## SrRhIrGe2 (I-4m2), +1% biaxial strain in the (110) plane
r2SCAN results
volume per atom: 19.4 A^3/atom

## trigonal Ba₃Mn₂O₉Sc (P3̄m1)
CHGNet 0.3.0 (machine-learned potential) results
remark: not the ground state
volume per atom: 13.4 A^3/atom

## tetragonal AuLa₂LiO₂S₂ (P4̄m2)
HSE06 results
volume per atom: 18.0 A^3/atom

## orthorhombic C₂Cl₄N₃P (Cmcm)
r²SCAN+rVV10 results
volume per atom: 19.0 A^3/atom